Crystal & Symmetry & Functional & n(Bi 6p) per atom summed over filled states & VBM-referenced center of mass of the occupied Bi 6p partial DOS [eV] & n(Ti 3d) per atom summed over filled states & VBM-referenced center of mass of the occupied Ti 3d partial DOS [eV] & n(Nb 4d) per atom summed over filled states & VBM-referenced center of mass of the occupied Nb 4d partial DOS [eV] \\
\hline
tetragonal Nb2TiBi2PbSrO12 & I4mm & r²SCAN & 1.3 & -4.24 & 2.0 & -3.37 & 2.5 & -4.29 \\